swedenborgite NaBe4SbO7 by r²SCAN -> vibrational free energy F_vib at T = 50 K 96 meV per atom, vibrational free energy F_vib at T = 100 K 96 meV per atom, vibrational free energy F_vib at T = 200 K 91 meV per atom, vibrational free energy F_vib at T = 298 K 81 meV per atom, vibrational free energy F_vib at T = 600 K 21 meV per atom, vibrational free energy F_vib at T = 1000 K -110 meV per atom
Ni5O8 (space group C2/m) by r²SCAN+U -> vibrational free energy F_vib at T = 50 K 80 meV per atom, vibrational free energy F_vib at T = 100 K 80 meV per atom, vibrational free energy F_vib at T = 200 K 74 meV per atom, vibrational free energy F_vib at T = 298 K 63 meV per atom, vibrational free energy F_vib at T = 600 K -4 meV per atom, vibrational free energy F_vib at T = 1000 K -148 meV per atom
Cu2ZnSnS4 (space group Pmn21) by r²SCAN -> vibrational free energy F_vib at T = 50 K 36 meV per atom, vibrational free energy F_vib at T = 100 K 32 meV per atom, vibrational free energy F_vib at T = 200 K 14 meV per atom, vibrational free energy F_vib at T = 298 K -14 meV per atom, vibrational free energy F_vib at T = 600 K -141 meV per atom, vibrational free energy F_vib at T = 1000 K -369 meV per atom
double perovskite Sr2InTaO6 by r²SCAN -> vibrational free energy F_vib at T = 50 K 57 meV per atom, vibrational free energy F_vib at T = 100 K 54 meV per atom, vibrational free energy F_vib at T = 200 K 43 meV per atom, vibrational free energy F_vib at T = 298 K 22 meV per atom, vibrational free energy F_vib at T = 600 K -77 meV per atom, vibrational free energy F_vib at T = 1000 K -266 meV per atom